{"formula": "Ba₂PBr", "sg": "R3̄m, No. 166", "xc": "LDA", "remark": "doubtful", "hole mass (harmonic mean over directions) [m_e]": 1.395}